Within rVV10, triclinic ScInBrI₃ (P1, No. 1) (remark: doubtful: it relaxed to a cell whose proportions differ from the given one's by over 8%) is found to have a calculated lowest direct bandgap of 2.076 eV.
rhombohedral NbLa₂LiO₆ (R3, No. 146) was studied in hybrid DFT (HSE06), where its calculated lowest direct bandgap equals 5.384 eV.
Within hybrid DFT (HSE06), LuAuO2 (R-3m) is found to have a calculated lowest direct bandgap of 3.595 eV.
orthorhombic HfAgCuRb₂Te₄ (C222, No. 21) (under 3 GPa) was studied in hybrid DFT (HSE06), where its calculated lowest direct bandgap equals 2.276 eV.